{"compound": "HfNbS", "space_group": "P4/nmm", "method": "r²SCAN+rVV10", "net spin moment [μ_B/atom]": 0.00}
{"compound": "YCu2P2", "space_group": "P-3m1", "method": "DFT-PBEsol", "net spin moment [μ_B/atom]": 0.00}
{"compound": "HgInAsSe", "space_group": "R3m", "method": "DFT-PBE", "net spin moment [μ_B/atom]": 0.00}
{"compound": "half-Heusler TiNiSb", "method": "r²SCAN+rVV10", "net spin moment [μ_B/atom]": 0.00}
{"compound": "Sr2(PO4)I", "space_group": "P2_1/c", "method": "DFT-r2SCAN", "net spin moment [μ_B/atom]": 0.00}
{"compound": "Sr2PtH6", "space_group": "Cmce", "method": "DFT-r2SCAN", "net spin moment [μ_B/atom]": 0.00}
{"compound": "NdBiOS2", "space_group": "P4/nmm", "method": "DFT-r2SCAN", "remark": "4f moments left out", "net spin moment [μ_B/atom]": 0.00}
{"compound": "IrPTe", "space_group": "Pca2_1", "method": "HSE06+D3", "net spin moment [μ_B/atom]": 0.00}
{"compound": "PrZn3P3", "space_group": "P6_3/mmc", "method": "DFT-r2SCAN", "remark": "4f moments left out", "net spin moment [μ_B/atom]": 0.00}
{"compound": "La2W2C3", "space_group": "C2/m", "method": "DFT-r2SCAN", "net spin moment [μ_B/atom]": 0.00}
{"compound": "NaBiO3", "space_group": "R3c", "method": "DFT-r2SCAN", "net spin moment [μ_B/atom]": 0.00}
{"compound": "Ba5Ta4O15", "space_group": "P-3m1", "method": "DFT-r2SCAN", "net spin moment [μ_B/atom]": 0.00}
{"compound": "WSiO5", "space_group": "P4/n", "method": "r²SCAN+rVV10", "net spin moment [μ_B/atom]": 0.00}
{"compound": "ZnGe3AsF", "space_group": "Imma", "method": "DFT-HSE06", "net spin moment [μ_B/atom]": 0.00}
{"compound": "Tl2AgI3", "space_group": "R-3", "method": "r²SCAN+rVV10", "net spin moment [μ_B/atom]": 0.00}
{"compound": "Be2InF7", "space_group": "P2_1", "method": "r²SCAN+rVV10", "net spin moment [μ_B/atom]": 0.00}
{"compound": "Th3O4NF", "space_group": "Imm2", "method": "DFT-HSE06", "net spin moment [μ_B/atom]": 0.00}
{"compound": "B19 MoIr", "space_group": "Pmma", "method": "DFT-r2SCAN", "net spin moment [μ_B/atom]": 0.00}
{"compound": "B2AsP", "space_group": "I-42d", "method": "r²SCAN+rVV10", "net spin moment [μ_B/atom]": 0.00}
{"compound": "K2Zn2BeO4", "space_group": "Cc", "method": "DFT-r2SCAN", "net spin moment [μ_B/atom]": 0.00}
{"compound": "Li3TcO5", "space_group": "P1", "method": "r²SCAN+rVV10", "net spin moment [μ_B/atom]": 0.00}
{"compound": "HfZr2O3", "space_group": "P-62m", "method": "DFT-r2SCAN", "net spin moment [μ_B/atom]": 0.00}
{"compound": "Os2Pt2Ag", "space_group": "P-3m1", "method": "BEEF-vdW", "net spin moment [μ_B/atom]": 0.00}
{"compound": "LuZrPd2", "space_group": "P4/nmm", "method": "DFT-r2SCAN", "net spin moment [μ_B/atom]": 0.00}